First-principles data

1. gas-phase reaction Ti(vinyl)(OMe)3 → Ti(OMe)3 + vinyl: PBE0-D3(BJ) R(Ti-C_LG) in the reactant, LG = leaving group 2.075 Å, total Mayer-Wiberg bond order to the leaving ligand 0.82, relaxed force constant of the cleaved bond, before cleavage 203 N/m, Bader fragment charge of the leaving ligand before dissociation -0.50 e, ΔE_elec for dissociation into unrelaxed fragments 325 kJ/mol